Simulation summary

bare RuAl(110), surface Ru atom (bonded to 6 Al and 4 Ru, and to N of the adsorbate; 0.2 Å above the adsorbate-free surface's top heavy atom) beside intact adsorbed N2, coverage 1.00 per nm² / r²SCAN on r²SCAN+rVV10 geometries / initial-state Bader charge of Ru (no core hole): -1.45 e / Bader charge of Ru with the core hole (hole charge included): -1.34 e
gaseous Mo(O2CH)2, name: bis(formato)molybdenum / ωB97M-V//ωB97X-D3(BJ) / Mo 4d contribution to the hole orbital after ionisation without geometry relaxation: 73 % / Mo 5s contribution to the hole orbital after ionisation without geometry relaxation: 16 % / O 2p contribution to the hole orbital after ionisation without geometry relaxation: 6 % / rms radius of the hole orbital for vertical ionization: 1.4 Å
dissociation of adsorbed HBr into Br* and H* on Mo(110) at a Br precoverage of 3.6 nm⁻², slab cell with a surface area of 1.12 nm² / RPBE//rev-vdW-DF2 (remark: any barrier to entering the layer is left out; the saddle is mainly another motion than the bond's breaking) / transition-state energy referenced to the vapor-phase reactant: 0.17 eV
SO2 adsorbed on the clean C54 TiSi2(001) surface, molecular adsorbate, areal density 0.64 nm⁻² / optB88-vdW (remark: not checked against measurements; the thin slab distorts; the surface is metastable, as it has a lower form; at best metastable, as a reacted form is lower in r2SCAN+rVV10) / energy of adsorption, negative when adsorption is favorable: -3.25 eV
isolated slab with 6 metal-atom layers built from bulk P21/c ZrO2 in the (100) orientation, both in-plane lattice parameters strained by +3%, bare faces / r²SCAN+rVV10 (remark: not checked against measurements; the k-mesh can miss a band edge) / χ (bulk CBM, two-surface average): 3.81 eV
wurtzite GaN with 8.33% Be and 8.33% Sn on the cation sublattice, no applied stress, one SQS realization with cell contents Ga40Be4Sn4N48 / DFT-PBEsol (remark: not checked against measurements) / cell parameter a: 3.182 Å / c-axis length: 5.178 Å
Ge(100)-(2×1), with one OH and one H on each dimer, and every OH on the same side of the row, band of the rock of CH3 bonded to C (mixed with the rock of CH2 bonded to C and N; the 3rd highest in wavenumber of 3 such; one mode per cell) at the reacting site after the step O-H* + Hf(NEtMe)4 → O-Hf(NEtMe)3* + HNEtMe, 1.3 nm² cell / rev-vdW-DF2 (remark: not checked against measurements; the product may have lower forms) / infrared band strength per cell for out-of-plane polarisation: 0.1 km/mol
amorphous mixed oxide of indium, gallium and zinc in the atomic proportions 1:2:1, In atom (bonded to 6 O; 3.89 Å from the defect) at interstitial H (charge -1; as H on metal; nearest metals Zn at 1.6 Å, Ga at 1.8 Å, In at 3.1 Å, Ga at 3.2 Å and Ga at 3.2 Å) / LAK on r²SCAN geometries (remark: such values missed their lab check, which had only other elements; a learned potential made the glass; usually not the lowest form at this charge; the sign means little, as η is near 1) / ¹¹⁵In NMR quadrupolar coupling parameter C_Q: 175 MHz